Cu<sub>3</sub>NiAl<sub>6</sub> in Amm2
functional: r2SCAN+rVV10
remark: doubtful: it includes the strain energy of another functional's geometry
heat of formation: -0.21 eV atom⁻¹

Rb<sub>2</sub>KRhCl<sub>6</sub> in P-3m1
functional: rev-vdW-DF2
heat of formation: -1.65 eV atom⁻¹

In<sub>2</sub>Al<sub>3</sub>O<sub>8</sub> in C2/m
functional: MACE-MPA-0 (machine-learned potential)
heat of formation: -2.44 eV atom⁻¹

Ti<sub>2</sub>TaAl<sub>3</sub> in Cmmm
functional: r²SCAN
heat of formation: -0.41 eV atom⁻¹

CoPtCu in P4mm
functional: r2SCAN+rVV10
remark: doubtful: it includes the strain energy of another functional's geometry
heat of formation: -0.06 eV atom⁻¹

Co<sub>2</sub>PtNi<sub>3</sub> in Amm2
functional: r²SCAN
heat of formation: -0.02 eV atom⁻¹

Zr<sub>3</sub>Ti<sub>2</sub>NbNi<sub>9</sub> in Cm
functional: MACE-MPA-0 (machine-learned potential)
heat of formation: -0.27 eV atom⁻¹

W3Ir in Pm-3n
functional: PBEsol
heat of formation: -0.03 eV atom⁻¹

SrCaAuN in Cmcm
functional: r²SCAN
heat of formation: -0.87 eV atom⁻¹

perovskite LuGaO<sub>3</sub> in Pnma
functional: HSE06
heat of formation: -2.81 eV atom⁻¹

Sc<sub>2</sub>HfIr<sub>2</sub> in P-3m1
functional: LDA
remark: doubtful: it includes the strain energy of another functional's geometry
heat of formation: -0.86 eV atom⁻¹

Ag2Zn3Ga2 in C2/m
functional: AM05
remark: doubtful: it includes the strain energy of another functional's geometry
heat of formation: 0.00 eV atom⁻¹

In<sub>2</sub>Te in C2/m
functional: r²SCAN
remark: doubtful: it includes the strain energy of another functional's geometry
heat of formation: -0.20 eV atom⁻¹
experimental value: In2Te (orthorhombic, Pnnm): formation enthalpy -79.9 kJ/mol, or -0.276 eV/atom (298 K)

Zr<sub>2</sub>PdAl<sub>2</sub> in P4/mbm
functional: OFR2
remark: doubtful: it includes the strain energy of another functional's geometry
heat of formation: -0.64 eV atom⁻¹

Ti<sub>4</sub>Mn<sub>2</sub>Rh<sub>4</sub>Au<sub>2</sub>Al<sub>3</sub>Ga in Fmm2
functional: r²SCAN
heat of formation: -0.69 eV atom⁻¹

Ti2NbSn in Cmcm
functional: PET-OMat-S (machine-learned potential)
heat of formation: -0.34 eV atom⁻¹